Q: What does PET-OMAD-S (machine-learned potential) give for a 2D sheet of lead monoselenide (biaxially strained in plane by +1.2%)?
A: The energy relative to the unstrained cell is 3.189 meV/atom and the mean in-plane stress, positive in tension is 0.879 N/m.

Task: estimate the PBEsol+D3(BJ)-ATM result for cubic aluminium antimonide (+1.6% biaxial strain parallel to (001)).
Answer: energy relative to the unstrained cell 3.575 meV/atom and mean in-plane stress, positive in tension 1.242 GPa

Q: What does PET-OMat-S (machine-learned potential) give for tetragonal Mo2WTa2 (I4mm) (+1.5% biaxial strain parallel to (001))?
A: The energy relative to the unstrained cell is 9.324 meV/atom and the mean in-plane stress, positive in tension is 5.869 GPa.

Task: estimate the GFN1-xTB (tight binding) result for hcp Ru (P63/mmc) (+3.38% shear strain between [0001] and [1-100]).
Answer: energy relative to the unstrained cell 6.781 meV/atom and shear stress 4.502 GPa

Task: estimate the MACE-MPA-0 (machine-learned potential) result for t-zirconium(IV) oxide (+3% biaxial strain parallel to (001)).
Answer: energy relative to the unstrained cell 31.95 meV/atom and mean in-plane stress, positive in tension 14.03 GPa

Q: What does GFN1-xTB (tight binding) give for 1T-platinum disulphide (-3.6% biaxial strain parallel to (0001))?
A: The energy relative to the unstrained cell is 0.454 meV/atom and the mean in-plane stress, positive in tension is 0.523 GPa.

Task: estimate the EAM (force field) result for auricupride (Cu3Au) ([110], [001] shear strain component = +0.75%).
Answer: energy relative to the unstrained cell 0.178 meV/atom and shear stress 0.583 GPa

Q: What does DFT (LDA) give for MoSeTe (P-6m2) (+2.25% biaxial strain in the (0001) plane, other dimensions held)?
A: The energy relative to the unstrained cell is 13.63 meV/atom and the mean in-plane stress, positive in tension is 4.172 GPa.

Task: estimate the GFN1-xTB (tight binding) result for trigonal germanium carbide (P3m1) (-1.5% biaxial strain parallel to (0001)).
Answer: energy relative to the unstrained cell 6.898 meV/atom and mean in-plane stress, positive in tension -6.088 GPa

Task: estimate the DFT-PBEsol result for 2H-carborundum (-0.5% [11-20] uniaxial strain).
Answer: energy relative to the unstrained cell 0.395 meV/atom and uniaxial stress, positive in tension -2.408 GPa

Q: What does PBE+D3(BJ) give for orthorhombic NbW2VS8 (Pmm2) (-0.75% biaxial strain parallel to (010))?
A: The energy relative to the unstrained cell is 1.715 meV/atom and the mean in-plane stress, positive in tension is -1.981 GPa.

Task: estimate the PET-OMat-S (machine-learned potential) result for Nd2Li3Ag (R-3m) (+2% uniaxial strain along [0001]).
Answer: energy relative to the unstrained cell 0.978 meV/atom and uniaxial stress, positive in tension 0.642 GPa

Q: What does optB88-vdW give for rhombohedral Sn4As3 (R-3m) (+2.4% [1-100] uniaxial strain)?
A: The energy relative to the unstrained cell is 3.547 meV/atom and the uniaxial stress, positive in tension is 1.591 GPa.

Q: What does DFT (LDA) give for rhombohedral Cd5S2SeTe2 (R3m) ([0001] axis strained by -2.25%, remaining dimensions unchanged)?
A: The energy relative to the unstrained cell is 3.945 meV/atom and the uniaxial stress, positive in tension is -2.011 GPa.

Q: What does DFT-PBEsol give for In2GaAs2Sb (Cm) (-0.8% biaxial strain in the (100) plane)?
A: The energy relative to the unstrained cell is 1.252 meV/atom and the mean in-plane stress, positive in tension is -0.857 GPa.

Task: estimate the AM05 result for CdZnS2 (P3m1) (-2.4% biaxial strain in the (0001) plane).
Answer: energy relative to the unstrained cell 10.04 meV/atom and mean in-plane stress, positive in tension -2.813 GPa